r²SCAN+rVV10 predicts that a N3≡Ga• dangling bond near the SiO2/GaN polar-face interfaces (0.7 Å into the GaN from interface 1, the Ga face, (0001), of GaN against SiO2, total charge 0, reaction: among the atoms of Ga• + HF, a step that breaks N-Ga, Ga-F and O-H and forms Ga-H, Ga-F and Ga-O) (remark: one path at one site in one model; a more direct path may be much lower; more than one step, with one saddle converged; not checked against measurements) has a saddle-point energy relative to the neutral dangling bond and HF at infinite separation of 0.28 eV.
LC-ωPBE predicts that an As DB with one Al, one Ga and one In back bond near the Al2O3/As-terminated In0.5Ga0.5As(001) interface (1.1 Å into the In0.5Ga0.5As from interface 1, the upper As-terminated (001) face of In0.5Ga0.5As against Al2O3, total charge 0, reaction: among the atoms of As• + HF, a step that breaks F-H and forms As-H) (remark: one path at one site in one model; a more direct path may be much lower; not checked against measurements) has a saddle-point energy relative to the neutral dangling bond and HF at infinite separation of 0.10 eV.